Calculated properties

| Crystal | Symmetry | System | Theory | Remark | Result |
|---|---|---|---|---|---|
| monoclinic hafnium zirconium oxide HfZrO4 | Pc, No. 7 | W_{Hf}–N_{O}, polar orthorhombic, layer-by-layer Hf/Zr ordering on (001), defect charge +1, O site (nearest neighbors: 2 Hf at 2.04–2.13 Å, 1 Zr at 2.17 Å) | r2SCAN meta-GGA | such values missed their lab check | initial-state shift in O 1s core-electron binding energy (ΔCEBE) from its perfect-crystal value, for a single atom 2.2 Å from the defect center 0.53 eV; initial-state O 1s core-level binding-energy shift relative to the perfect crystal (single atom 2.3 Å from the defect center, lower value of the 2 inequivalent sites at that distance) 0.23 eV; O 1s BE shift vs. defect-free bulk in the initial-state approximation (single atom 2.3 Å from the defect centre, higher-valued of 2 environments at this distance) 0.74 eV; initial-state shift in O 1s core-electron binding energy (ΔCEBE) from its perfect-crystal value, for a single atom 2.5 Å from the defect center 0.59 eV; initial-state shift in O 1s core-electron binding energy (ΔCEBE) from its perfect-crystal value, for a single atom 2.6 Å from the defect center 0.64 eV; initial-state shift in O 1s core-electron binding energy (ΔCEBE) from its perfect-crystal value, for a single atom 2.9 Å from the defect center 0.10 eV |
| α-quartz SiO2 | P3221, No. 154 | H_{i}–Hf_{Si}, defect charge of -1 | r2SCAN meta-GGA | such values missed their lab check | initial-state shift in O 1s core-electron binding energy (ΔCEBE) from its perfect-crystal value, for a single atom 3.0 Å from the defect center -1.20 eV; initial-state shift in O 1s core-electron binding energy (ΔCEBE) from its perfect-crystal value, for a single atom 3.2 Å from the defect center -0.78 eV; initial-state shift in O 1s core-electron binding energy (ΔCEBE) from its perfect-crystal value, for a single atom 3.5 Å from the defect center -0.79 eV; initial-state shift in O 1s core-electron binding energy (ΔCEBE) from its perfect-crystal value, for a single atom 3.7 Å from the defect center -1.79 eV |
| α-Al2O3 | R-3c | Hf on Al's site next to interstitial H, charge 0 | r2SCAN meta-GGA | such values missed their lab check | O 1s core-electron binding energy shift ΔCEBE referenced to defect-free bulk (initial-state model, mean of 3 atoms at a distance of 1.9 Å from the defect centre) 0.22 eV; O 1s core-electron binding energy shift ΔCEBE referenced to defect-free bulk (initial-state model, mean of 3 atoms at a distance of 2.7 Å from the defect centre) -0.07 eV; O 1s core-electron binding energy shift ΔCEBE referenced to defect-free bulk (initial-state model, mean of 3 atoms at a distance of 2.9 Å from the defect centre) 0.15 eV; O 1s core-electron binding energy shift ΔCEBE referenced to defect-free bulk (initial-state model, mean of 3 atoms at a distance of 3.1 Å from the defect centre) 0.16 eV |